Computed values

With PBEsol on HSE06 geometries, we obtain for vanadium (V, which isn't a vacancy) on Hf's site in monoclinic HfO2 in P21/c (charge +2, spin 1/2, about C1 symmetry, nucleus: O with 1 V at 1.73 Å and 2 Hf at 2.25 to 2.44 Å, 2.58 Å from the atom with the most spin) (remark: a lower, rearranged state exists) an isotropic hyperfine parameter a for ¹⁷O of -3.23 MHz, a ¹⁷O anisotropic HFCC A_aniso (A∥ = A_iso + 2A_aniso) of -4.41 MHz, an e²qQ/h for ¹⁷O of -1.24 MHz and a site spin magnetisation (Voronoi-cell integration) of 0.026 electrons.